Calculated properties

Ni1 Pt2 W1 [I4/mmm, tetragonal], (100) surface, t_film = 3.8 Å
functional: DFT-PBEsol
density of states within about 0.2 eV of the Fermi energy: 1.256 states/eV per atom

Fe2Pd8Ag [C2/m], (100) surface, 19.8 Å film
functional: DFT-PBEsol
work function φ: 4.60 eV

sillimanite (Al2SiO5) [Pnma], As substituting for O (next to 1 Si), 1 in 20
functional: RS-DDH
calculated HOMO-LUMO energy gap ΔE_HL: 3.168 eV
net spin magnetisation per cell: 1 μB
largest local magnetic moment (spin contribution): 0.353 μB

Ag2 Mg1 S4 Si1 [I-42m, tetragonal]
functional: DFT-PBEsol
remark: doubtful
hole conductivity effective mass (directional harmonic mean): 1.048 m₀